Computed values

## film of SiO2 on (001) Si0.5Ge0.5 fully strained to Si, O atom (bonded to 2 Si at 1.62 to 1.65 Å with an angle of 150°; 3.2 Å from the defect's centre; 0.7 Å into the amorphous SiO2 from the interface) at a Si dangling bond (backed by three O) (charge 0; spin moment 1 μB; 3.2 Å into the amorphous SiO2 from the interface) in a stack
r²SCAN ΔSCF on HSE06 geometries results
remark: atoms' shifts narrowly missed their lab check; one small model of the interface; the alloy is an ordered stand-in; the mean of any spin-split line
EB − ⟨EB⟩ for O 1s (average taken inside the amorphous SiO2 without the defect): -0.64 eV

## α-cristobalite SiO2(101) with 4.9 single silanols per nm², N atom (in C8H24N4O3Ta; bonded to 2 C and Ta; accepting an H bond from O; N-C 1.46 Å, N-Ta 1.99 Å) of the adsorbed product of the step O-Ta(NMe2)4* + O3 → O-Ta(NMe2)3(NMeCH2-OOOH)* (earlier: Ta(NMe2)5 binds at O-H and loses NMe2 as HNMe2), coverage 0.61 per nm²
r²SCAN on r²SCAN+rVV10 geometries results
remark: the product may have lower forms
Bader effective charge of nitrogen in the ground state: -1.28 e
Bader charge on N in the core-hole state, including the charge of the hole: -1.19 e
extra electrons in the adsorbate's Bader volumes with the core hole relative to the ground state (overestimate of charge transfer): 0.13

## bixbyite Sc2O3, (H_{i} + F_{O}) complex, charge -1, C1 symmetry, local vibrational mode: the 2nd highest of 3
r2SCAN results
harmonic frequency: 1253 1/cm
ω_harm (80-site cell, 1 k-point): 1284 1/cm
ω_harm (defect H → D): 902 1/cm

## MgO, (Va_{Mg} + B_{Mg}) complex, charge 0, spin 1/2, about Cs symmetry, nucleus: Mg with 6 O at 2.00 to 2.23 Å, 2.23 Å from the atom with the most spin
PBEsol on HSE06 geometries results
remark: HSE06, which gave the structure, may spread the hole too far; the isotropic part lacks core polarization
isotropic part of the ²⁵Mg hyperfine tensor: 2.78 MHz
²⁵Mg axial hyperfine parameter b (A∥ = a + 2b): -0.43 MHz

## the reaction Ti(CH3CH(CH3)O)2* → Ti(CH3CH(CH2)O)(CH3CH(CH3)O)* + H* on Si/Ti-terminated C54-TiSi2(131) (axes a < b < c)
rev-vdW-DF2 results
remark: the barrier may be too low, as DFT didn't follow the whole path
C-H bond length in the transition state (breaking bond): 1.63 Å
ν‡ (magnitude of the imaginary frequency, fixed slab): 1012 1/cm
net adsorbate charge at the transition state from Bader analysis: -0.18 e
ΔZPE‡ (forward): -0.16 eV

## cubic BN (No. 216), (H_{i} + C_{B}) complex, charge -1, spin 1/2, about Cs symmetry, nucleus: N with 1 C at 1.44 Å and 3 B at 1.53 to 1.61 Å, 1.44 Å from the atom with the most spin, mean of 2 alike
r²SCAN on HSE06 geometries results
remark: this charge is never the stable one
¹⁴N nuclear quadrupole coupling constant: 1.92 MHz
spin density integrated over the atom's Voronoi cell: 0.028 electrons

## cubic Mo3Si (No. 223), Os diffusion via vacancies, Mo sublattice, paired with V_Mo, rich limits at the elemental references or the onset of spontaneous vacancy formation, other compounds not considered
optB86b-vdW on r²SCAN geometries results
remark: the same calculation in r2SCAN missed its lab check; an upper bound; diffusion in real samples may be far faster
activation energy of diffusion with equilibrium vacancies, Mo-rich: 4.55 eV
activation energy of diffusion with equilibrium vacancies, Si-rich: 4.15 eV

## amorphous In-Ga-Zn oxide (In:Ga:Zn = 2:1:3), Zn atom (bonded to 4 O; 2.55 Å from the defect) at interstitial H (charge -1; as a hydroxyl; nearest metals Zn at 2.5 Å, In at 2.5 Å, Zn at 2.5 Å, Zn at 2.6 Å and In at 2.7 Å)
r2SCAN results
remark: not checked against measurements; a learned potential made the glass; it may ionize in a larger cell; metals trap two of the electrons, and in HSE06 such forms are almost never as stable as charge +1; without the cell's charged background, about 0.2 eV higher per unit of positive charge; with the core hole its sign may differ
Zn 1s binding energy shift without final-state effects, relative to the Zn average in the defect-free film: 0.02 eV
Zn 1s binding energy shift in the initial-state approximation, relative to the same atom without the defect: 0.20 eV